First-principles data

formula  symmetry  case  theory  remark  ΔHf [eV per atom]  observed
K2HgGeSe4  I-42m  -  HSE  -  -0.80  -
LuCu6Se8  Fm-3m  -  optB86b-vdW  doubtful: it includes the strain energy of another functional's geometry  -0.22  -
Hf3V4N7  C2/m  -  LDA  doubtful: it includes the strain energy of another functional's geometry  -1.71  -
14H-carborundum  P3m1  -  r²SCAN  -  -0.36  SiC (β, cubic, F-43m): formation enthalpy -65.3 kJ/mol (298 K)
K3MoTe4  I-43m  -  GGA-PBEsol  -  -0.52  -
C2H4N2NiO4  P21/c  -  HSE  not the ground state; doubtful: it includes the strain energy of another functional's geometry  -0.87  -
TiRu2MoN4  P3m1  -  MACE-MPA-0 (machine-learned potential)  -  -0.24  -
PtPdSb4  Fd-3m  -  PET-MAD-S 1.6 (machine-learned potential)  -  -0.15  -
Sc2InS  R3m  -  GGA-PBEsol  -  -1.24  -
Cd3SnS3Te  Amm2  -  PET-OMAD-S (machine-learned potential)  -  -0.41  -
CrPt2Cd  P4/mmm  -  LDA  -  -0.27  -
HfZr5N5  C2/m  -  r²SCAN  -  -1.85  -
Ta3Cu5  Cmmm  -  PET-OMat-S (machine-learned potential)  doubtful: it relaxed to a cell whose proportions differ from the given one's by over 8%  0.18  -
CaAl2SnO6  P-3m1  -  rev-vdW-DF2  -  -2.64  -
TaNb9  P4/mmm  -  MACE-MPA-0 (machine-learned potential)  -  0.00  -
Pt2PdSe6  P-31m  P-31m order with 33% unlike pairs  optB88-vdW  doubtful: it includes the strain energy of another functional's geometry  -0.31  -
YNi5Al2  I4/mmm  -  r²SCAN  -  -0.47  -
Ta4ReWMnFe  Pmm2  -  GGA-PBEsol  -  -0.21  -
B2S3  P3121  -  MACE-MPA-0+D3(BJ) (machine-learned potential)  -  -0.36  B2S3 (phase not stated): formation enthalpy -57 kcal/mol, or -0.494 eV/atom (298 K)
La5P4As  Immm  -  SevenNet-0 (machine-learned potential)  -  -1.58  -
Y2SO6  I-42m  -  revTPSS  -  -2.67  -
BaSrAl4S4Se4  C222  -  r²SCAN  -  -1.61  -
Al3PAs2  P-3m1  -  OFR2  -  -0.29  -
NaBaVF6  P312  -  rSCAN  doubtful: it includes the strain energy of another functional's geometry  -3.51  -